With DFT (r2SCAN), we obtain for delafossite silver aluminum oxide (space group R-3m, rhombohedral) an average Ag Bader charge of 0.52 e, an average Al Bader charge of 2.58 e and an average O Bader charge of -1.55 e.

Calculations on CsCuCl2F (space group I4/mmm) with r2SCAN+U+rVV10 yield an avg. Bader vol. (Cs) of 34.2 Å^3, an avg. Bader vol. (Cu) of 11.5 Å^3, an avg. Bader vol. (Cl) of 26.5 Å^3 and an avg. Bader vol. (F) of 17.3 Å^3.

Calculations on CaY2GaN (space group P4/mmm) with DFT (r2SCAN) yield a principal component of the electric field gradient at the gallium site of 1.52 ×10²¹ V/m², a gallium electric field gradient (EFG) asymmetry parameter of 0.00, a magnitude of e²qQ/h at the Ga site of 6.28 MHz, a highest zero-field quadrupole resonance frequency of the Ga nuclei of 3.14 MHz, a principal component of the electric field gradient at the nitrogen site of 0.17 ×10²¹ V/m² and a nitrogen electric field gradient (EFG) asymmetry parameter of 0.00.

With r2SCAN with spin–orbit coupling, we obtain for C$_{15}$H$_{12}$N$_{2}$O$_{4}$ (space group P-1, triclinic) a valence-band spin-splitting energy of 0.00 meV, an α (VB spin splitting) of 0.00 eV Å, a conduction band spin-splitting energy of 0.00 meV and a CB spin-splitting coefficient α of 0.00 eV Å.